Computed values

| compound | space group | system | functional | remark | net moment [μB/atom] |
|---|---|---|---|---|---|
| rhombohedral CoAl | R-3m, #166 | ferromagnetic | DFT (PBE) | - | 0.34 |
| hexagonal CoCu | P63/mmc, #194 | - | rSCAN | - | 0.89 |
| FeMn2As2O9 | I4cm | - | r2SCAN meta-GGA | - | 1.00 |
| tetragonal La2FeScO6 | P4/mmm, #123 | - | DFT (PBE) | doubtful | 0.17 |
| rhombohedral Ca6Mn5O15 | R32, #155 | - | r2SCAN meta-GGA | - | 0.04 |
| YCr5Fe7 | Imm2 | +1% biaxial strain in the (001) plane | DFT (PBEsol) | - | 0.54 |
| monoclinic CrMnP2S6 | C2, #5 | - | rev-vdW-DF2 | - | 0.70 |
| VPtTe4 | C2/m | - | PBE+D3(BJ) | - | 0.25 |